According to hybrid DFT (HSE06), Ba4O12Ta2W (R-3m, No. 166) has a computed lowest direct bandgap of 3.96 eV.

At the hybrid DFT (HSE06) level, BeK2O10Si4 (P21/c, No. 14) shows a computed lowest direct bandgap of 6.58 eV.

According to HSE06+D3, PbBrF (P4/nmm) has a computed lowest direct bandgap of 3.54 eV, a density of 7.86 g/cm^3 and an energy relative to competing phases of -39 meV/atom.

At the hybrid DFT (HSE06) level, Cs2S3Ti (Cmcm, No. 63) shows a computed lowest direct bandgap of 2.28 eV.

At the DFT (r2SCAN) level, AsGe3Na3P2 (P3m1, No. 156) shows a computed lowest direct bandgap of 1.21 eV.

At the hybrid DFT (HSE06) level, Rb2TaSbO6 (Fm-3m) shows a computed lowest direct bandgap of 3.98 eV and a computed band-gap energy (incl. SOC) of 3.94 eV.

According to hybrid DFT (HSE06), BaF5Sn (I4/mmm, No. 139) has a computed lowest direct bandgap of 5.43 eV.

At the hybrid DFT (HSE06) level, YZn3P3 (R3m) shows a computed lowest direct bandgap of 2.02 eV.